Calculated properties

Formula & Space group & Case & Method & Remark & Result \\
\hline
Ru on the Al site at the Σ11 (113)[11̄0] symmetric tilt grain boundary in L1_2 Al₃Sc & - & 1.11 nm² per solute atom & RPBE & not checked against measurements & change in ideal work of separation per segregant atom, Rice-Wang thermodynamic model, segregant remaining at its as-fractured site (negative if embrittling) 0.17 eV \\
gaseous NbF5(NMe3) & - & name: pentafluoro(trimethylamine)niobium & binary-encounter-Bethe (BEB) theory on Hartree-Fock orbitals with an ωB97M-V threshold & not checked against measurements & total ionisation cross section σ_ion for 12 eV electrons 0.0714 Å²; total ionisation cross section σ_ion for 15 eV electrons 0.353 Å²; total ionisation cross section σ_ion for 20 eV electrons 2.43 Å²; total ionisation cross section σ_ion for 30 eV electrons 7.94 Å²; total ionisation cross section σ_ion for 50 eV electrons 13.7 Å²; total ionisation cross section σ_ion for 70 eV electrons 16.0 Å² \\
A-type La₂O₃ & - & Al–vacancy defect pair (Al_La–V_O), charge 0, at a 4-fold site of O, C1 but nearly Cs symmetry, local vibrational mode: the 2nd highest of 2 & PBEsol at r²SCAN's lattice & its lab check passed, but had no case like this; may lie within the host's longitudinal optical band & vibrational frequency in the harmonic approximation 545 1/cm \\
wurtzite AlN & P6₃mc, No. 186 & Be–Ge defect pair (Be_Al–Ge_Al), charge +1, spin 1/2, about C1 symmetry, nucleus: N with 4 Al at 1.89 to 1.90 Å, 2.88 Å from the atom with the most spin & DD-PBE0 on HSE06 geometries & - & ¹⁴N Fermi contact hyperfine constant 3.56 MHz; dipolar hyperfine coupling T of ¹⁴N (A∥ = A_iso + 2T) 2.53 MHz; ¹⁴N nuclear quadrupole coupling constant 0.21 MHz; net spin within the atom's Voronoi cell 0.044 electrons \\
O vacancy with 2 of its neighboring O swapped for 2 N, near the a-SiO₂/a-InGaZnO₄ interface & - & 0.8 angstroms inside the InGaZnO₄ (amorphous) from interface 1 & DFT-r2SCAN & one site in one model; a lower structure may be missing; involves a charge at which two N have bonded as N2 or its anion; includes a wider rearrangement of the stack; an unsure charge correction; not checked against measurements & passivation reaction energy (negative if exothermic) exchanging atoms with N₂ molecules and O₂ molecules, Fermi level at mid-gap of amorphous InGaZnO₄ 6.43 eV \\
reaction Ti(N(CH3)2)2Cl2* → Ti(N(CH3)2)2Cl* + Cl* on Al-terminated Al3Ti(110) precovered with 17.9 Ti per nm² & - & in-plane cell area 1.4 nm² & optB88-vdW//rev-vdW-DF2 & the same calculation in rev-vdW-DF2 missed its lab check on clean surfaces' barriers; the surface itself rearranges; the program warned about an electronic state; the layer rearranges into a lower form than its reference & TS energy shift, covered minus clean surface, gas-referenced -4.02 eV \\
α-cristobalite SiO₂(101) with a single-silanol density of 4.9 nm⁻² & - & band of the bend of OH bonded to Si (mixed with the Si-O stretch of OH bonded to Si; motion of the slab's own bonds; the lower in wavenumber of 2 such; one mode per cell) at the reacting site before the step O-SiMe3* + Si2Cl6 → O-Si(SiCl3)Cl2* + SiMe3Cl (earlier: SiMe3(NMe2) binds at O-H and loses NMe2 as HNMe2; SiCl3 = trichlorosilyl), in-plane cell area of 1.6 nm² & rev-vdW-DF2 & such values missed their lab check in r2SCAN+rVV10 & vibrational frequency in the harmonic approximation 865 1/cm \\
a Si dangling bond (backed by three N) with P in place of the Si near the interface of SiO2 on Si3N4 (model 2) & - & 2.3 Å into the amorphous Si3N4 from interface 1 & DFT-r2SCAN & one site in one model; shallow levels aren't counted; the defect moves or rebonds away from this site; its depth differs with its charge & stable defect charge at EF − EV = 0, with EV that of a-Si₃N₄ 0.00 e; defect charge state with the Fermi level at the conduction band edge of amorphous Si₃N₄ -2 e \\